formula; symmetry; theory; result
rhombohedral Cs2InPu3O12; R-3m; r2SCAN; "electron density of states mass 1.8 m_e; effective density of conduction states at 300 K 6.1e+19 per cm³; distance to the next conduction band of its spin 0.00 eV; distance to the conduction bottom of the other spin 0.50 eV; hole mass 7.3 m_e; hole density of states mass 5.8 m_e"
monoclinic CsCdAsS3; P21/c; r²SCAN+rVV10; "electron density of states mass 4.4 m_e; effective density of conduction states at 300 K 2.3e+20 per cm³; distance to the next conduction band 0.00 eV; hole mass 4.8 m_e; hole density of states mass 5.9 m_e; effective density of valence states at 300 K 3.6e+20 per cm³"
monoclinic InMoO4F; C2/m; r2SCAN; "electron density of states mass 5.1 m_e; effective density of conduction states at 300 K 2.9e+20 per cm³; distance to the next conduction band 0.35 eV; hole mass 5.6 m_e; hole density of states mass 8.9 m_e; effective density of valence states at 300 K 6.6e+20 per cm³"
tetragonal AgZnF3; P4/mbm; r2SCAN; "electron density of states mass 0.44 m_e; effective density of conduction states at 300 K 7.3e+18 per cm³; distance to the next conduction band 4.13 eV; hole mass 5.1 m_e; hole density of states mass 16 m_e; effective density of valence states at 300 K 1.7e+21 per cm³"
monoclinic Rb2GeCl4F2; C2/m; r²SCAN+rVV10; "electron density of states mass 0.77 m_e; effective density of conduction states at 300 K 1.7e+19 per cm³; distance to the next conduction band 3.24 eV; hole mass 1.7 m_e; hole density of states mass 2.9 m_e; effective density of valence states at 300 K 1.2e+20 per cm³"
rhombohedral TlHIBr; R3m; r²SCAN+rVV10; "electron density of states mass 0.84 m_e; effective density of conduction states at 300 K 1.9e+19 per cm³; distance to the next conduction band 1.43 eV; hole mass 2.7 m_e; hole density of states mass 11 m_e; effective density of valence states at 300 K 8.6e+20 per cm³"
rhombohedral ordered KHg0.5Zn0.5Br3; R3; r²SCAN+rVV10; "electron density of states mass 0.45 m_e; effective density of conduction states at 300 K 7.5e+18 per cm³; distance to the next conduction band 2.05 eV; hole mass 4.2 m_e; hole density of states mass 6.3 m_e; effective density of valence states at 300 K 4e+20 per cm³"
cubic Bi2MnS4; Fd-3m; r²SCAN+rVV10; "electron density of states mass 0.52 m_e; effective density of conduction states at 300 K 9.4e+18 per cm³; distance to the next conduction band of its spin 0.41 eV; hole mass 2.6 m_e; hole density of states mass 11 m_e; effective density of valence states at 300 K 9.4e+20 per cm³"
monoclinic Rb2LaPmSe4; P2/m; r²SCAN+rVV10; "electron density of states mass 0.94 m_e; effective density of conduction states at 300 K 2.3e+19 per cm³; distance to the next conduction band 0.04 eV; hole mass 0.92 m_e; hole density of states mass 1.6 m_e; effective density of valence states at 300 K 5e+19 per cm³"
Y2SeS2; Immm; r²SCAN+rVV10; "electron density of states mass 0.59 m_e; effective density of conduction states at 300 K 1.1e+19 per cm³; distance to the next conduction band 1.09 eV; hole mass 0.75 m_e; hole density of states mass 1.5 m_e; effective density of valence states at 300 K 4.5e+19 per cm³"
monoclinic K2CdBr4; P21; r²SCAN+rVV10; "electron density of states mass 0.45 m_e; effective density of conduction states at 300 K 7.5e+18 per cm³; distance to the next conduction band 0.96 eV; hole mass 1.5 m_e; hole density of states mass 4.3 m_e; effective density of valence states at 300 K 2.2e+20 per cm³"
monoclinic Ag3Mg2RuO6; C2/m; r2SCAN; "electron density of states mass 3.4 m_e; effective density of conduction states at 300 K 1.6e+20 per cm³; distance to the next conduction band of its spin 0.02 eV; hole mass 2.0 m_e; hole density of states mass 3.1 m_e; effective density of valence states at 300 K 1.3e+20 per cm³"
cubic cesium dodecahydro-closo-dodecaborate; Fm-3; r2SCAN; "electron density of states mass 0.56 m_e; effective density of conduction states at 300 K 1.1e+19 per cm³; distance to the next conduction band 1.24 eV; hole mass 45 m_e; hole density of states mass 50 m_e; effective density of valence states at 300 K 8.8e+21 per cm³"
monoclinic KNa2ZrF8; P2/m; r2SCAN; "electron density of states mass 21 m_e; effective density of conduction states at 300 K 2.5e+21 per cm³; hole mass 31 m_e; hole density of states mass 22 m_e; effective density of valence states at 300 K 2.6e+21 per cm³; distance to the next valence band of its spin 0.00 eV"
tetragonal calcium magnesium silicide; P4/nmm; r2SCAN; "electron density of states mass 0.43 m_e; effective density of conduction states at 300 K 7.1e+18 per cm³; distance to the next conduction band 0.14 eV; hole mass 0.35 m_e; hole density of states mass 1.9 m_e; effective density of valence states at 300 K 6.7e+19 per cm³"
tetragonal Cs2AgHCl6; P42/mnm; r²SCAN+rVV10; "electron density of states mass 1.9 m_e; effective density of conduction states at 300 K 6.5e+19 per cm³; distance to the next conduction band 0.00 eV; hole mass 2.2 m_e; hole density of states mass 4.6 m_e; effective density of valence states at 300 K 2.5e+20 per cm³"
Yb(HF)(BF4)2F; P21/m; r2SCAN; "electron density of states mass 17 m_e; effective density of conduction states at 300 K 1.7e+21 per cm³; distance to the next conduction band of its spin 0.00 eV; hole density of states mass 15 m_e; effective density of valence states at 300 K 1.5e+21 per cm³; distance to the next valence band of its spin 0.00 eV"
triclinic TlTiHF6; P1; r2SCAN; "electron density of states mass 39 m_e; effective density of conduction states at 300 K 6e+21 per cm³; distance to the next conduction band 0.15 eV; hole mass 2.2 m_e; hole density of states mass 2.4 m_e; effective density of valence states at 300 K 9.2e+19 per cm³"
trigonal Tl3Cd2SnF9; P-3m1; r2SCAN; "electron density of states mass 3.4 m_e; effective density of conduction states at 300 K 1.6e+20 per cm³; distance to the next conduction band 0.00 eV; hole mass 2.8 m_e; hole density of states mass 4.1 m_e; effective density of valence states at 300 K 2.1e+20 per cm³"
trigonal LiPbMoF6; P-31c; r²SCAN+U; "electron density of states mass 1.6 m_e; effective density of conduction states at 300 K 5.3e+19 per cm³; distance to the next conduction band of its spin 0.32 eV; distance to the conduction bottom of the other spin 0.22 eV; hole mass 2.8 m_e; hole density of states mass 2.7 m_e"
monoclinic barium calcium tungstate; C2/m; r2SCAN; "electron density of states mass 1.7 m_e; effective density of conduction states at 300 K 5.5e+19 per cm³; distance to the next conduction band 0.87 eV; hole mass 3.2 m_e; hole density of states mass 11 m_e; effective density of valence states at 300 K 9.4e+20 per cm³"
CsNa2AgCl4; Cmcm; r²SCAN+rVV10; "electron density of states mass 0.46 m_e; effective density of conduction states at 300 K 7.7e+18 per cm³; distance to the next conduction band 0.50 eV; hole mass 3.4 m_e; hole density of states mass 7.8 m_e; effective density of valence states at 300 K 5.5e+20 per cm³"
monoclinic FrTl5F6; C2/m; r2SCAN; "electron density of states mass 0.78 m_e; effective density of conduction states at 300 K 1.7e+19 per cm³; distance to the next conduction band 0.43 eV; hole mass 1.7 m_e; hole density of states mass 4.1 m_e; effective density of valence states at 300 K 2e+20 per cm³"
AgCrZrS4; P2/m; r2SCAN; "electron density of states mass 1.4 m_e; effective density of conduction states at 300 K 4e+19 per cm³; distance to the next conduction band of its spin 0.07 eV; hole mass 0.51 m_e; hole density of states mass 0.87 m_e; effective density of valence states at 300 K 2e+19 per cm³"
tetragonal lanthanum copper oxysulfide; P4/nmm; r2SCAN; "electron density of states mass 0.89 m_e; effective density of conduction states at 300 K 2.1e+19 per cm³; distance to the next conduction band 0.38 eV; hole mass 1.2 m_e; hole density of states mass 2.4 m_e; effective density of valence states at 300 K 9.6e+19 per cm³"
cubic Ra2CmSbO6; Fm-3m; r2SCAN; "electron density of states mass 0.33 m_e; effective density of conduction states at 300 K 4.8e+18 per cm³; distance to the next conduction band of its spin 0.73 eV; hole mass 1.5 m_e; hole density of states mass 4.1 m_e; effective density of valence states at 300 K 2.1e+20 per cm³"
orthorhombic Ca3SbTe; Cmce; r²SCAN+rVV10; "electron density of states mass 1.1 m_e; effective density of conduction states at 300 K 2.9e+19 per cm³; distance to the next conduction band 0.00 eV; hole mass 0.87 m_e; hole density of states mass 0.83 m_e; effective density of valence states at 300 K 1.9e+19 per cm³"
MnTiSb2O8; Cmmm; r²SCAN+U; "electron density of states mass 0.59 m_e; effective density of conduction states at 300 K 1.1e+19 per cm³; distance to the next conduction band of its spin 0.75 eV; hole mass 9.2 m_e; hole density of states mass 8.6 m_e; effective density of valence states at 300 K 6.3e+20 per cm³"
monoclinic CdZn2O3; Cc; r2SCAN; "electron density of states mass 0.13 m_e; effective density of conduction states at 300 K 1.1e+18 per cm³; distance to the next conduction band 4.54 eV; hole mass 1.7 m_e; hole density of states mass 2.9 m_e; effective density of valence states at 300 K 1.3e+20 per cm³"
Gd2WO6; C2/c; r2SCAN; "electron density of states mass 6.7 m_e; effective density of conduction states at 300 K 4.4e+20 per cm³; distance to the next conduction band of its spin 0.04 eV; hole mass 2.9 m_e; hole density of states mass 6.2 m_e; effective density of valence states at 300 K 3.9e+20 per cm³"
rhombohedral CoSc7Cl12; R-3; r2SCAN; "electron density of states mass 16 m_e; effective density of conduction states at 300 K 1.6e+21 per cm³; distance to the next conduction band 0.04 eV; hole mass 3.8 m_e; hole density of states mass 9.0 m_e; effective density of valence states at 300 K 6.8e+20 per cm³"
Rb2KScF6; P21/c; r2SCAN; "electron density of states mass 0.54 m_e; effective density of conduction states at 300 K 9.9e+18 per cm³; distance to the next conduction band 0.25 eV; hole density of states mass 43 m_e; effective density of valence states at 300 K 7.1e+21 per cm³; distance to the next valence band 0.00 eV"